Computed values

1. gas-phase insertion TaH3Cp2 + SiHCl → TaH2(SiH2Cl)Cp2: transition-state theory with Eckart tunneling on r2SCAN-D4//ωB97X-D3(BJ) (remark: the same calculation in ωB97M-V missed its lab check on rates; in ωB97M-V at 300 °C it's limited by collisions, so only an upper bound; overstated, as the saddle lies below the reactants; may be far slower at low pressure) common logarithm of the high-pressure limiting rate coefficient in cm³ molecule⁻¹ s⁻¹ at 100 °C -9.5, common logarithm of the high-pressure limiting rate coefficient in cm³ molecule⁻¹ s⁻¹ at 200 °C -9.5, common logarithm of the high-pressure limiting rate coefficient in cm³ molecule⁻¹ s⁻¹ at 300 °C -9.4, common logarithm of the high-pressure limiting rate coefficient in cm³ molecule⁻¹ s⁻¹ at 400 °C -9.4
2. gas-phase reaction MoH2Cp2 + Si(NH2)(OSiH3)3 → MoH(NH2)Cp2 + SiH(OSiH3)3, second reactant: a molecular model of an amino group on oxide; surface modeled: silicon oxynitride: transition-state theory with Eckart tunneling on r2SCAN-D4//ωB97X-D3(BJ) (remark: not checked against measurements; part of the path wasn't followed, so the barrier may be higher) common logarithm of the high-pressure limiting rate coefficient in cm³ molecule⁻¹ s⁻¹ at 100 °C -43.0, common logarithm of the high-pressure limiting rate coefficient in cm³ molecule⁻¹ s⁻¹ at 200 °C -37.8, common logarithm of the high-pressure limiting rate coefficient in cm³ molecule⁻¹ s⁻¹ at 300 °C -34.3, common logarithm of the high-pressure limiting rate coefficient in cm³ molecule⁻¹ s⁻¹ at 400 °C -31.9
3. homogeneous gas reaction in which Ta(CH3O)5 and Si2H6 swap ligands to yield TaH(CH3O)4 and CH3OSiH2SiH3: transition-state theory with Eckart tunneling on ωB97M-V//ωB97X-D3(BJ) (remark: not checked against measurements) common logarithm of the high-pressure limiting rate coefficient in cm³ molecule⁻¹ s⁻¹ at 100 °C -19.8, common logarithm of the high-pressure limiting rate coefficient in cm³ molecule⁻¹ s⁻¹ at 200 °C -18.9, common logarithm of the high-pressure limiting rate coefficient in cm³ molecule⁻¹ s⁻¹ at 300 °C -18.4, common logarithm of the high-pressure limiting rate coefficient in cm³ molecule⁻¹ s⁻¹ at 400 °C -17.9
4. gas-phase formation of WO2(CH3CH2O)Cl and HCl from WO2Cl2 and CH3CH2OH by protonolysis: transition-state theory with Eckart tunneling on PW6B95-D3(BJ)//ωB97X-D3(BJ) (remark: the same calculation in ωB97M-V missed its lab check on rates) common logarithm of the high-pressure limiting rate coefficient in cm³ molecule⁻¹ s⁻¹ at 100 °C -17.6, common logarithm of the high-pressure limiting rate coefficient in cm³ molecule⁻¹ s⁻¹ at 200 °C -17.1, common logarithm of the high-pressure limiting rate coefficient in cm³ molecule⁻¹ s⁻¹ at 300 °C -16.7, common logarithm of the high-pressure limiting rate coefficient in cm³ molecule⁻¹ s⁻¹ at 400 °C -16.4
5. the gas-phase ligand exchange Cu(P(CH3)3)(acac) + SiH3N(CH3)2 → Cu(N(CH3)2)(P(CH3)3) + SiH3OC(CH3)(CHC(CH3)(O)), acac: acetylacetonate: transition-state theory with Eckart tunneling on r2SCAN-D4//ωB97X-D3(BJ) (remark: not checked against measurements; in ωB97M-V at 300 °C it's limited by the products' separation, so only an upper bound) common logarithm of the high-pressure limiting rate coefficient in cm³ molecule⁻¹ s⁻¹ at 100 °C -26.4, common logarithm of the high-pressure limiting rate coefficient in cm³ molecule⁻¹ s⁻¹ at 200 °C -22.7, common logarithm of the high-pressure limiting rate coefficient in cm³ molecule⁻¹ s⁻¹ at 300 °C -20.4, common logarithm of the high-pressure limiting rate coefficient in cm³ molecule⁻¹ s⁻¹ at 400 °C -19.2
6. homogeneous gas reaction in which Nb(CH3)3F2 and Al(CH3)3 swap ligands to yield Nb(CH3)4F and Al(CH3)2F: transition-state theory with Eckart tunneling on ωB97M-V//ωB97X-D3(BJ) (remark: not checked against measurements) common logarithm of the high-pressure limiting rate coefficient in cm³ molecule⁻¹ s⁻¹ at 100 °C -17.7, common logarithm of the high-pressure limiting rate coefficient in cm³ molecule⁻¹ s⁻¹ at 200 °C -17.1, common logarithm of the high-pressure limiting rate coefficient in cm³ molecule⁻¹ s⁻¹ at 300 °C -16.7, common logarithm of the high-pressure limiting rate coefficient in cm³ molecule⁻¹ s⁻¹ at 400 °C -16.4
7. the gas-phase protolysis Mo(CH2CHCH2)4 + CH3OH → Mo(CH2CHCH2)3(CH3O) + CH3CHCH2: transition-state theory with Eckart tunneling on PBE0-D3(BJ)//ωB97X-D3(BJ) (remark: the same calculation in ωB97M-V missed its lab check on rates) common logarithm of the high-pressure limiting rate coefficient in cm³ molecule⁻¹ s⁻¹ at 100 °C -22.9, common logarithm of the high-pressure limiting rate coefficient in cm³ molecule⁻¹ s⁻¹ at 200 °C -21.1, common logarithm of the high-pressure limiting rate coefficient in cm³ molecule⁻¹ s⁻¹ at 300 °C -19.9, common logarithm of the high-pressure limiting rate coefficient in cm³ molecule⁻¹ s⁻¹ at 400 °C -19.0
8. gas-phase formation of Re(HCOO)F5 and HF from ReF6 and HCOOH by protonolysis: transition-state theory with Eckart tunneling on PW6B95-D3(BJ)//ωB97X-D3(BJ) (remark: the same calculation in ωB97M-V missed its lab check on rates; strong spin-orbit coupling is left out) common logarithm of the high-pressure limiting rate coefficient in cm³ molecule⁻¹ s⁻¹ at 100 °C -21.3, common logarithm of the high-pressure limiting rate coefficient in cm³ molecule⁻¹ s⁻¹ at 200 °C -19.9, common logarithm of the high-pressure limiting rate coefficient in cm³ molecule⁻¹ s⁻¹ at 300 °C -19.0, common logarithm of the high-pressure limiting rate coefficient in cm³ molecule⁻¹ s⁻¹ at 400 °C -18.4
9. the gas-phase protolysis GaClF2 + HCl → GaCl2F + HF: transition-state theory with Eckart tunneling on CCSD(T)//ωB97X-D3(BJ) (remark: the same calculation in ωB97M-V missed its lab check on rates; overstated, as the saddle lies below the reactants; its basis overbinds saddles with such heavy atoms, so the barrier is probably too low) common logarithm of the high-pressure limiting rate coefficient in cm³ molecule⁻¹ s⁻¹ at 100 °C -10.1, common logarithm of the high-pressure limiting rate coefficient in cm³ molecule⁻¹ s⁻¹ at 200 °C -10.6, common logarithm of the high-pressure limiting rate coefficient in cm³ molecule⁻¹ s⁻¹ at 300 °C -11.0, common logarithm of the high-pressure limiting rate coefficient in cm³ molecule⁻¹ s⁻¹ at 400 °C -11.2
10. gas-phase protonolysis Si(CH3)3(N(CH3)2) + PH3 → CH3N(CH3)Si(CH3)2PH2 + CH4: transition-state theory with Eckart tunneling on PBE0-D3(BJ)//ωB97X-D3(BJ) (remark: the same calculation in ωB97M-V missed its lab check on rates) common logarithm of the high-pressure limiting rate coefficient in cm³ molecule⁻¹ s⁻¹ at 100 °C -48.6, common logarithm of the high-pressure limiting rate coefficient in cm³ molecule⁻¹ s⁻¹ at 200 °C -41.4, common logarithm of the high-pressure limiting rate coefficient in cm³ molecule⁻¹ s⁻¹ at 300 °C -36.7, common logarithm of the high-pressure limiting rate coefficient in cm³ molecule⁻¹ s⁻¹ at 400 °C -33.3
11. the gas-phase protolysis TaI5 + CH3CH(CH3)OH → Ta(CH3CH(CH3)O)I4 + HI: transition-state theory with Eckart tunneling on PW6B95-D3(BJ)//ωB97X-D3(BJ) (remark: the same calculation in ωB97M-V missed its lab check on rates; overstated, as the saddle lies below the reactants) common logarithm of the high-pressure limiting rate coefficient in cm³ molecule⁻¹ s⁻¹ at 100 °C -14.2, common logarithm of the high-pressure limiting rate coefficient in cm³ molecule⁻¹ s⁻¹ at 200 °C -14.5, common logarithm of the high-pressure limiting rate coefficient in cm³ molecule⁻¹ s⁻¹ at 300 °C -14.7, common logarithm of the high-pressure limiting rate coefficient in cm³ molecule⁻¹ s⁻¹ at 400 °C -14.8
12. gas-phase formation of MoO2(OH)2 and HBr from MoO2(OH)Br and H2O by protonolysis: transition-state theory with Eckart tunneling on CCSD(T)//ωB97X-D3(BJ) (remark: the same calculation in ωB97M-V missed its lab check on rates; its basis overbinds saddles with such heavy atoms, so the barrier is probably too low) common logarithm of the high-pressure limiting rate coefficient in cm³ molecule⁻¹ s⁻¹ at 100 °C -20.9, common logarithm of the high-pressure limiting rate coefficient in cm³ molecule⁻¹ s⁻¹ at 200 °C -19.4, common logarithm of the high-pressure limiting rate coefficient in cm³ molecule⁻¹ s⁻¹ at 300 °C -18.3, common logarithm of the high-pressure limiting rate coefficient in cm³ molecule⁻¹ s⁻¹ at 400 °C -17.6
13. protolysis SiH3N(CH3)2 + H2O2 → SiH2(N(CH3)2)(OOH) + H2 (gas phase): transition-state theory with Eckart tunneling on CCSD(T)//ωB97X-D3(BJ) (remark: the same calculation in ωB97M-V missed its lab check on rates) common logarithm of the high-pressure limiting rate coefficient in cm³ molecule⁻¹ s⁻¹ at 100 °C -33.4, common logarithm of the high-pressure limiting rate coefficient in cm³ molecule⁻¹ s⁻¹ at 200 °C -29.4, common logarithm of the high-pressure limiting rate coefficient in cm³ molecule⁻¹ s⁻¹ at 300 °C -26.8, common logarithm of the high-pressure limiting rate coefficient in cm³ molecule⁻¹ s⁻¹ at 400 °C -24.9
14. gas-phase formation of SiI3OCH3 and CH3OH from SiI2(OCH3)2 and HI by protonolysis: transition-state theory with Eckart tunneling on PBE0-D3(BJ)//ωB97X-D3(BJ) (remark: the same calculation in ωB97M-V missed its lab check on rates) common logarithm of the high-pressure limiting rate coefficient in cm³ molecule⁻¹ s⁻¹ at 100 °C -24.9, common logarithm of the high-pressure limiting rate coefficient in cm³ molecule⁻¹ s⁻¹ at 200 °C -22.6, common logarithm of the high-pressure limiting rate coefficient in cm³ molecule⁻¹ s⁻¹ at 300 °C -21.1, common logarithm of the high-pressure limiting rate coefficient in cm³ molecule⁻¹ s⁻¹ at 400 °C -20.0
15. gas-phase protolysis Ir(EtCp)(CO)2 + HCl → IrCl(CO)2 + EtCpH, EtCpH: 1-ethylcyclopentadiene: transition-state theory with Eckart tunneling on PBE0-D3(BJ)//ωB97X-D3(BJ) (remark: the same calculation in ωB97M-V missed its lab check on rates; a lower saddle may exist) common logarithm of the high-pressure limiting rate coefficient in cm³ molecule⁻¹ s⁻¹ at 100 °C -28.9, common logarithm of the high-pressure limiting rate coefficient in cm³ molecule⁻¹ s⁻¹ at 200 °C -25.7, common logarithm of the high-pressure limiting rate coefficient in cm³ molecule⁻¹ s⁻¹ at 300 °C -23.5, common logarithm of the high-pressure limiting rate coefficient in cm³ molecule⁻¹ s⁻¹ at 400 °C -22.0
16. gas-phase formation of Ta(CH3)2(PH2)Cl2 and CH4 from Ta(CH3)3Cl2 and PH3 by protonolysis: transition-state theory with Eckart tunneling on PBE0-D3(BJ)//ωB97X-D3(BJ) (remark: the same calculation in ωB97M-V missed its lab check on rates) common logarithm of the high-pressure limiting rate coefficient in cm³ molecule⁻¹ s⁻¹ at 100 °C -25.7, common logarithm of the high-pressure limiting rate coefficient in cm³ molecule⁻¹ s⁻¹ at 200 °C -23.3, common logarithm of the high-pressure limiting rate coefficient in cm³ molecule⁻¹ s⁻¹ at 300 °C -21.6, common logarithm of the high-pressure limiting rate coefficient in cm³ molecule⁻¹ s⁻¹ at 400 °C -20.4
17. Co(CH2CHCH2)(CO)2 + CH3OH → CoH(CH2CHCH2)(CH3O)(CO)2 (gas phase, oxidative addition): transition-state theory with Eckart tunneling on PW6B95-D3(BJ)//ωB97X-D3(BJ) (remark: the same calculation in ωB97M-V missed its lab check on rates; may be far slower at low pressure) common logarithm of the high-pressure limiting rate coefficient in cm³ molecule⁻¹ s⁻¹ at 100 °C -34.9, common logarithm of the high-pressure limiting rate coefficient in cm³ molecule⁻¹ s⁻¹ at 200 °C -30.7, common logarithm of the high-pressure limiting rate coefficient in cm³ molecule⁻¹ s⁻¹ at 300 °C -27.9, common logarithm of the high-pressure limiting rate coefficient in cm³ molecule⁻¹ s⁻¹ at 400 °C -25.9
18. gas-phase ligand exchange Cu(dmap)2 + BCl3 → Cu(dmap)Cl + BCl2OCH(CH2N(CH3)2)(CH3), dmap: 1-dimethylamino-2-propoxide: transition-state theory with Eckart tunneling on ωB97M-V//ωB97X-D3(BJ) (remark: not checked against measurements; in ωB97M-V at 300 °C it's limited by collisions, so only an upper bound; overstated, as the saddle lies below the reactants) common logarithm of the high-pressure limiting rate coefficient in cm³ molecule⁻¹ s⁻¹ at 100 °C -9.6, common logarithm of the high-pressure limiting rate coefficient in cm³ molecule⁻¹ s⁻¹ at 200 °C -9.6, common logarithm of the high-pressure limiting rate coefficient in cm³ molecule⁻¹ s⁻¹ at 300 °C -9.5, common logarithm of the high-pressure limiting rate coefficient in cm³ molecule⁻¹ s⁻¹ at 400 °C -9.5
19. ReF6 + Si2Cl6 → Re(SiCl3)F5 + SiCl3F (silylation, gas phase): transition-state theory with Eckart tunneling on ωB97M-V//ωB97X-D3(BJ) (remark: not checked against measurements; strong spin-orbit coupling is left out) common logarithm of the high-pressure limiting rate coefficient in cm³ molecule⁻¹ s⁻¹ at 100 °C -48.5, common logarithm of the high-pressure limiting rate coefficient in cm³ molecule⁻¹ s⁻¹ at 200 °C -41.5, common logarithm of the high-pressure limiting rate coefficient in cm³ molecule⁻¹ s⁻¹ at 300 °C -37.0, common logarithm of the high-pressure limiting rate coefficient in cm³ molecule⁻¹ s⁻¹ at 400 °C -33.7
20. the gas-phase ligand exchange Mo(CH2CHCH2)Cp(CO)2 + Al(C2H5)3 → Mo(C2H5)Cp(CO)2 + Al(CH2CHCH2)(C2H5)2: transition-state theory with Eckart tunneling on r2SCAN-D4//ωB97X-D3(BJ) (remark: not checked against measurements) common logarithm of the high-pressure limiting rate coefficient in cm³ molecule⁻¹ s⁻¹ at 100 °C -30.3, common logarithm of the high-pressure limiting rate coefficient in cm³ molecule⁻¹ s⁻¹ at 200 °C -27.3, common logarithm of the high-pressure limiting rate coefficient in cm³ molecule⁻¹ s⁻¹ at 300 °C -25.3, common logarithm of the high-pressure limiting rate coefficient in cm³ molecule⁻¹ s⁻¹ at 400 °C -23.8
21. the gas-phase oxidative addition Pt(CH3)2(CO) + N2H4 → Pt(CH3)2(NH2)2(CO): transition-state theory with Eckart tunneling on ωB97M-V//ωB97X-D3(BJ) (remark: this method missed its lab check on rates; spin-contaminated; may be far slower at low pressure) common logarithm of the high-pressure limiting rate coefficient in cm³ molecule⁻¹ s⁻¹ at 100 °C -35.0, common logarithm of the high-pressure limiting rate coefficient in cm³ molecule⁻¹ s⁻¹ at 200 °C -30.7, common logarithm of the high-pressure limiting rate coefficient in cm³ molecule⁻¹ s⁻¹ at 300 °C -27.8, common logarithm of the high-pressure limiting rate coefficient in cm³ molecule⁻¹ s⁻¹ at 400 °C -25.8
22. homogeneous gas reaction in which RhCl(CO)2 and SiF4 swap ligands to yield RhF(CO)2 and SiClF3: transition-state theory with Eckart tunneling on ωB97M-V//ωB97X-D3(BJ) (remark: not checked against measurements; in ωB97M-V at 300 °C it's limited by the products' separation, so only an upper bound; overstated, as the saddle lies below the reactants) common logarithm of the high-pressure limiting rate coefficient in cm³ molecule⁻¹ s⁻¹ at 100 °C -25.3, common logarithm of the high-pressure limiting rate coefficient in cm³ molecule⁻¹ s⁻¹ at 200 °C -21.7, common logarithm of the high-pressure limiting rate coefficient in cm³ molecule⁻¹ s⁻¹ at 300 °C -19.4, common logarithm of the high-pressure limiting rate coefficient in cm³ molecule⁻¹ s⁻¹ at 400 °C -17.7
23. homogeneous gas reaction in which Ti(CH3)Cl3 and SiH2Cl2 swap ligands to yield TiH(CH3)Cl2 and SiHCl3: transition-state theory with Eckart tunneling on PBE0-D3(BJ)//ωB97X-D3(BJ) (remark: not checked against measurements) common logarithm of the high-pressure limiting rate coefficient in cm³ molecule⁻¹ s⁻¹ at 100 °C -30.1, common logarithm of the high-pressure limiting rate coefficient in cm³ molecule⁻¹ s⁻¹ at 200 °C -26.9, common logarithm of the high-pressure limiting rate coefficient in cm³ molecule⁻¹ s⁻¹ at 300 °C -24.8, common logarithm of the high-pressure limiting rate coefficient in cm³ molecule⁻¹ s⁻¹ at 400 °C -23.3
24. the gas-phase protolysis SiHClF2 + HF → SiHF3 + HCl: transition-state theory with Eckart tunneling on ωB97M-V//ωB97X-D3(BJ) (remark: this method missed its lab check on rates) common logarithm of the high-pressure limiting rate coefficient in cm³ molecule⁻¹ s⁻¹ at 100 °C -27.0, common logarithm of the high-pressure limiting rate coefficient in cm³ molecule⁻¹ s⁻¹ at 200 °C -24.1, common logarithm of the high-pressure limiting rate coefficient in cm³ molecule⁻¹ s⁻¹ at 300 °C -22.2, common logarithm of the high-pressure limiting rate coefficient in cm³ molecule⁻¹ s⁻¹ at 400 °C -20.8
25. vapor-phase abstraction reaction of Ti(CH3)Cl3 with oxygen atoms producing Ti(CH2)Cl3 and OH: transition-state theory with Eckart tunneling on PW6B95-D3(BJ)//ωB97X-D3(BJ) (remark: not checked against measurements; a lower saddle may exist) common logarithm of the high-pressure limiting rate coefficient in cm³ molecule⁻¹ s⁻¹ at 100 °C -13.4, common logarithm of the high-pressure limiting rate coefficient in cm³ molecule⁻¹ s⁻¹ at 200 °C -13.1, common logarithm of the high-pressure limiting rate coefficient in cm³ molecule⁻¹ s⁻¹ at 300 °C -12.9, common logarithm of the high-pressure limiting rate coefficient in cm³ molecule⁻¹ s⁻¹ at 400 °C -12.7
26. gas-phase protolysis Sc(Me-amd)Cp2 + HCOOH → Sc(Me-amd)(HCOO)Cp + CpH, Me-amd: N,N'-dimethylacetamidinate: transition-state theory with Eckart tunneling on ωB97M-V//ωB97X-D3(BJ) (remark: this method missed its lab check on rates) common logarithm of the high-pressure limiting rate coefficient in cm³ molecule⁻¹ s⁻¹ at 100 °C -18.4, common logarithm of the high-pressure limiting rate coefficient in cm³ molecule⁻¹ s⁻¹ at 200 °C -17.8, common logarithm of the high-pressure limiting rate coefficient in cm³ molecule⁻¹ s⁻¹ at 300 °C -17.3, common logarithm of the high-pressure limiting rate coefficient in cm³ molecule⁻¹ s⁻¹ at 400 °C -16.9
27. gas-phase reaction Hf(CH3)2Cp2 + cyclo[OSiH2OSiH2OSiH2OSiH2] → Hf(OSiH2OSiH2OSiH2OSiH2(cyclo[CHCHCHCHCH]))(CH3)2Cp, second reactant: a molecular model of a siloxane ring of four Si; surface modeled: silica: transition-state theory with Eckart tunneling on r2SCAN-D4//ωB97X-D3(BJ) (remark: not checked against measurements; another of the model's groups binds in the highest saddle, which may lie too low) common logarithm of the high-pressure limiting rate coefficient in cm³ molecule⁻¹ s⁻¹ at 100 °C -38.5, common logarithm of the high-pressure limiting rate coefficient in cm³ molecule⁻¹ s⁻¹ at 200 °C -33.9, common logarithm of the high-pressure limiting rate coefficient in cm³ molecule⁻¹ s⁻¹ at 300 °C -30.9, common logarithm of the high-pressure limiting rate coefficient in cm³ molecule⁻¹ s⁻¹ at 400 °C -28.8
28. the gas-phase ligand exchange BCl2CH3 + Al(CH3)3 → BCl(CH3)2 + Al(CH3)2Cl: transition-state theory with Eckart tunneling on PW6B95-D3(BJ)//ωB97X-D3(BJ) (remark: not checked against measurements; overstated, as the saddle lies below the reactants) common logarithm of the high-pressure limiting rate coefficient in cm³ molecule⁻¹ s⁻¹ at 100 °C -14.5, common logarithm of the high-pressure limiting rate coefficient in cm³ molecule⁻¹ s⁻¹ at 200 °C -14.5, common logarithm of the high-pressure limiting rate coefficient in cm³ molecule⁻¹ s⁻¹ at 300 °C -14.5, common logarithm of the high-pressure limiting rate coefficient in cm³ molecule⁻¹ s⁻¹ at 400 °C -14.5
29. Pt(CH3)2 + HF → PtH(CH3)2F (gas phase, oxidative addition): transition-state theory with Eckart tunneling on r2SCAN-D4//ωB97X-D3(BJ) (remark: the same calculation in ωB97M-V missed its lab check on rates; may be far slower at low pressure) common logarithm of the high-pressure limiting rate coefficient in cm³ molecule⁻¹ s⁻¹ at 100 °C -15.8, common logarithm of the high-pressure limiting rate coefficient in cm³ molecule⁻¹ s⁻¹ at 200 °C -15.1, common logarithm of the high-pressure limiting rate coefficient in cm³ molecule⁻¹ s⁻¹ at 300 °C -14.6, common logarithm of the high-pressure limiting rate coefficient in cm³ molecule⁻¹ s⁻¹ at 400 °C -14.3
30. the gas-phase ligand exchange GaH2(C2H5) + SiH4 → GaH3 + SiH3CH2CH3: transition-state theory with Eckart tunneling on ωB97M-V//ωB97X-D3(BJ) (remark: not checked against measurements) common logarithm of the high-pressure limiting rate coefficient in cm³ molecule⁻¹ s⁻¹ at 100 °C -30.0, common logarithm of the high-pressure limiting rate coefficient in cm³ molecule⁻¹ s⁻¹ at 200 °C -26.6, common logarithm of the high-pressure limiting rate coefficient in cm³ molecule⁻¹ s⁻¹ at 300 °C -24.3, common logarithm of the high-pressure limiting rate coefficient in cm³ molecule⁻¹ s⁻¹ at 400 °C -22.6
31. the gas-phase protolysis TiF4 + CH3CH2OH → Ti(CH3CH2O)F3 + HF: transition-state theory with Eckart tunneling on CCSD(T)//ωB97X-D3(BJ) (remark: the same calculation in ωB97M-V missed its lab check on rates; its basis overbinds saddles with such heavy atoms, so the barrier is probably too low) common logarithm of the high-pressure limiting rate coefficient in cm³ molecule⁻¹ s⁻¹ at 100 °C -15.3, common logarithm of the high-pressure limiting rate coefficient in cm³ molecule⁻¹ s⁻¹ at 200 °C -15.1, common logarithm of the high-pressure limiting rate coefficient in cm³ molecule⁻¹ s⁻¹ at 300 °C -15.0, common logarithm of the high-pressure limiting rate coefficient in cm³ molecule⁻¹ s⁻¹ at 400 °C -14.8
32. homogeneous gas reaction in which AlF3 and SiCl(CH3)3 swap ligands to yield AlClF2 and SiF(CH3)3: transition-state theory with Eckart tunneling on ωB97M-V//ωB97X-D3(BJ) (remark: not checked against measurements; overstated, as the saddle lies below the reactants) common logarithm of the high-pressure limiting rate coefficient in cm³ molecule⁻¹ s⁻¹ at 100 °C -11.2, common logarithm of the high-pressure limiting rate coefficient in cm³ molecule⁻¹ s⁻¹ at 200 °C -11.9, common logarithm of the high-pressure limiting rate coefficient in cm³ molecule⁻¹ s⁻¹ at 300 °C -12.3, common logarithm of the high-pressure limiting rate coefficient in cm³ molecule⁻¹ s⁻¹ at 400 °C -12.6